1. Cd2SnSeS3 (P1): LDA (remark: doubtful: it includes the strain energy of another functional's geometry) mixing enthalpy with respect to I$\bar{4}$ Cd$_2$SnSe$_4$ and I$\bar{4}$ Cd$_2$SnS$_4$ 0.843 meV/atom